Calculated properties

Q: What does r²SCAN on HSE06 geometries give for the Nb-Ca pair (NbHf–CaHf) in monoclinic HfO2 in P21/c (charge 0, spin 1/2, about C1 symmetry, nucleus: Nb with 7 O at 1.86 to 2.32 Å, part of the defect, 3.73 Å from the atom with the most spin) (remark: this charge is never the stable one)?
A: The net spin on the atom (in its Voronoi cell) is -0.002 electrons.

Task: estimate the DFT-HSE06 result for Al on Zr's site next to F on O's site in HfZrO4 in Pc (polar orthorhombic phase, Hf and Zr in alternate (001) planes, charge -1, spin 1/2, on the O site with 1 Hf and 2 Zr at a mean 2.11 Å, about C1 symmetry, nucleus: Zr with 7 O at 2.06 to 2.29 Å, 3.49 Å from the atom with the most spin).
Answer: net spin on the atom (in its Voronoi cell) 0.052 electrons, net s spin on the atom (in its PAW sphere) 0.003 electrons and net d spin on the atom (in its PAW sphere) 0.036 electrons

Task: estimate the DFT-HSE06 result for the Ti-Si pair (TiSi–SiN) in beta-Si3N4 (charge +3, spin 1, on the N site with 3 Si at a mean 1.74 Å, about Cs symmetry, nucleus: Si with 4 N at 1.72 to 1.78 Å, 3.99 Å from the atom with the most spin, mean of 2 alike).
Answer: net spin on the atom (in its Voronoi cell) 0.004 electrons, net s spin on the atom (in its PAW sphere) 0.001 electrons and net p spin on the atom (in its PAW sphere) 0.002 electrons

Q: What does DD-PBE0 on HSE06 geometries give for vanadium (V, which isn't a vacancy) on Si's site next to interstitial H in 4H-SiC in P63mc (4H polytype, charge +1, spin 1/2, on the quasi-cubic site of Si, about C1 symmetry, nucleus: V with 1 H at 1.85 Å, 4 C at 1.89 to 2.19 Å and 3 Si at 2.55 to 2.62 Å, part of the defect and with the most spin)?
A: The net spin on the atom (in its Voronoi cell) is 0.899 electrons.

Task: estimate the r²SCAN on HSE06 geometries result for the Ti interstitial (Ti(i)) in diamond-cubic Ge (at the measured lattice, charge +1, spin 3/2, about Td symmetry, nucleus: Ge with 4 Ge at 2.45 Å, 6.19 Å from the atom with the most spin, mean of 12 alike).
Answer: net spin on the atom (in its Voronoi cell) 0.005 electrons

Task: estimate the r²SCAN on HSE06 geometries result for a Pt atom occupying a Sn lattice site (PtSn) in rutile SnO2 in P42/mnm (charge +1, spin 1/2, about D2h symmetry, nucleus: Sn with 6 O at 2.06 to 2.08 Å, 3.2 Å from the atom with the most spin, mean of 2 alike).
Answer: net spin on the atom (in its Voronoi cell) -0.001 electrons

Task: estimate the PBEsol on HSE06 geometries result for Sc on Zr's site next to a vacancy of O in monoclinic ZrO2 in P21/c (charge 0, spin 1/2, on the O site with 3 Zr at a mean 2.09 Å, about C1 symmetry, nucleus: Sc with 6 O at 2.06 to 2.22 Å, part of the defect, 4.16 Å from the atom with the most spin).
Answer: net spin on the atom (in its Voronoi cell) 0.131 electrons

Task: estimate the r²SCAN on HSE06 geometries result for the Ga-Al pair (GaSi–AlSi) in α-quartz SiO2 in P3221 (charge -1, spin 1/2, about C1 symmetry, nucleus: Si with 4 O at 1.58 to 1.62 Å, 3.91 Å from the atom with the most spin).
Answer: net spin on the atom (in its Voronoi cell) 0.000 electrons